First-principles data

monoclinic AgCuAl₂ [#10] by r2SCAN => theoretical band gap 0.00 eV
monoclinic GeSi₄C₅ [#8], biaxial ε∥ = +3%, (100) plane by PBEsol => theoretical band gap 0.00 eV
trigonal YAlN₂ [#156] by PBE0 => theoretical band gap 3.52 eV
orthorhombic Ga₃Al₂As₂Sb₃ [#44] by HSE06@PBE => theoretical band gap 1.00 eV
monoclinic HfZr₂Ti₃N₆ [#12], biaxial ε∥ = -1%, (001) plane by PBEsol => theoretical band gap 0.00 eV
orthorhombic In₂Ga [#65] by LDA => theoretical band gap 0.00 eV
trigonal NiAl₂ [#164], -2.4% strain along the [0001] axis, no transverse cell relaxation by r2SCAN => theoretical band gap 0.00 eV
B2 TaRu [#221] by WC => theoretical band gap 0.00 eV